Al5In3Ga4Te2Se10, sheet
functional: PBE+D4
remark: doubtful: it includes the strain energy of another functional's geometry
energy of mixing from In4Ga2TeSe5 and Al4Ga2TeSe5 as such sheets: -1.274 meV/atom

Al3InGa2TeSe5, nanosheet
functional: GGA-PBEsol
energy of mixing from In4Ga2TeSe5 and Al4Ga2TeSe5 as such sheets: -2.509 meV/atom